the Fm-3m copper(100)/F-43m VFeSb(100) interface was studied in r2SCAN+rVV10 (remark: this method failed a lab check: work of separation), where its work of separation equals 2.87 J/m².
Within r2SCAN+rVV10, the P63mc cadmium selenide (10-10)/P21/c lanthanum vanadate (010) interface, coincidence cell 3 is found to have a work of separation of 0.450 J/m², a shortest distance across of 2.30 Å and an interface dipole of 0.506 eV.
Ga4SiO8 (No. 12) was studied in HSE06 with spin-orbit coupling where it matters, over all directions, where its electron effective mass equals 0.33 electron masses.
Within r²SCAN, TiMo5 (No. 12) is found to have a magnetic moment of 0.00 μB per atom.
Within r2SCAN+rVV10, the Fm-3m nickel(111)/Fddd titanium disilicide (010) interface is found to have a work of separation of 3.96 J/m², a shortest distance across of 2.19 Å and a contact potential of 0.450 eV.
Within r2SCAN+rVV10, the Pnma yttrium chromite (100)/R-3m boron subphosphide (10-11) interface is found to have a shortest distance across of 1.45 Å and an interface dipole of -2.44 eV.
Within r2SCAN+rVV10, the P42/nmc zirconia(100)/Fm-3m lead selenide (110) interface is found to have a work of separation of 0.812 J/m², a shortest distance across of 2.36 Å and an interface dipole of -0.953 eV.
Within r²SCAN, the MgSc/a-Al2O3 interface (remark: a learned potential made the glass; this method failed a lab check: effective work function on HfO₂) is found to have an effective work function of 3.38 eV.
Within r2SCAN+rVV10, the P-4m2 AlGaAs2(112) [zincblende (110)]/Cmc21 bismuth metasilicate (100) interface is found to have a shortest distance across of 1.83 Å and an interface dipole of -0.152 eV.
Within r2SCAN+rVV10 with HSE06 band edges, P42/mnm SnO2(100) on Pm-3m SrTiO3(100), fit 2 is found to have a valence offset (film less substrate) of -1.08 eV and a conduction offset (film less substrate) of -1.56 eV. Experiment gives the interface of SnO2 with SrTiO3 a valence band offset of 0.85 eV (SrTiO3's edge is the higher).
Within r2SCAN+rVV10 with HSE06 band edges, R-3m MgAl2Se4(0001) deposited on Cmcm CsCuO(110) is found to have a valence offset (film less substrate) of -1.20 eV and a conduction offset (film less substrate) of -1.43 eV.
the Fm-3m silver(111)/Fm-3m lithium oxide (111) interface was studied in r2SCAN+rVV10, where its shortest distance across equals 2.67 Å and its interface dipole equals 1.62 eV.